Simulation summary

Calculations on cubic SrTiO3 (Pm-3m) (on the lattice of CaTiO3) with r2SCAN meta-GGA yield a bulk elastic modulus of 227 GPa. In the lab, unstrained SrTiO3 (cubic perovskite, Pm-3m) shows a bulk modulus of 177 GPa (298 K). With HSE03, we obtain for ZrCoBi (No. 216) a calculated E_gap of 1.16 eV.